rocksalt ZnO (Fm-3m), (110) face, 6.0-Å-thick slab; DFT (r2SCAN); E_surf: 1.69 J m⁻²
orthorhombic Bi2Se3 (Pnma), (100) face, 5.8-Å-thick slab; DFT (PBE); E_surf: 0.05 J m⁻²
Zr2Ag (I4/mmm), (001) surface, 11.9 Å film; DFT (PBEsol); E_surf: 2.47 J m⁻²
trigonal ZnMgO2 (P3m1), (11-20) face, 6.6-Å-thick slab; PET-MAD-S 1.6 (machine-learned potential); E_surf: 1.34 J m⁻²
monoclinic PdPtTe4 (P21/c), (010) face, 6.8-Å-thick slab; DFT (PBEsol); E_surf: 0.33 J m⁻²
AgCl (P63mc), (10-10) surface, 10.9 Å film; DFT (PBE) (remark: doubtful: it includes the strain energy of another functional's geometry); E_surf: 0.06 J m⁻²
Co2Cu (C2/m), (100) surface, 9.0 Å film; DFT-LDA; E_surf: 3.07 J m⁻²
hcp Mg (P63/mmc), (10-10) face, 5.5-Å-thick slab; DFT (PBEsol); E_surf: 0.68 J m⁻² [measured: Mg (P63/mmc): mean surface energy = 0.79 J/m²]
rhombohedral GaInNAs (R3m), (11-20) face, 7.4-Å-thick slab; DFT (PBE); E_surf: -0.10 J m⁻²
β-Ga2O3 (C2/m), (100) surface, 6.0 Å film; revPBE+D3(BJ) (remark: doubtful: it includes the strain energy of another functional's geometry); E_surf: 0.77 J m⁻²
FeCu (P4/mmm), (110) surface, 7.0 Å film; DFT (PBEsol); E_surf: 2.16 J m⁻²
FeSi-type RuSi, (001) face, 4.7-Å-thick slab; DFT (PBE); E_surf: 1.96 J m⁻²
Zr6CN5 (C2/m), (100) surface, 14.7 Å film; DFT (PBE); E_surf: 2.45 J m⁻²
tetragonal AlLaTe3 (I-4m2), (100) face, 4.4-Å-thick slab; PET-MAD-S 1.6 (machine-learned potential); E_surf: 0.37 J m⁻²
β-Ag2Te, (001) face, 7.7-Å-thick slab; PET-OMat-S (machine-learned potential); E_surf: 0.06 J m⁻²
Sc2InN3 (P-3m1), (10-10) surface, 11.2 Å film; DFT (PBE) (remark: doubtful: it includes the strain energy of another functional's geometry); E_surf: 2.84 J m⁻²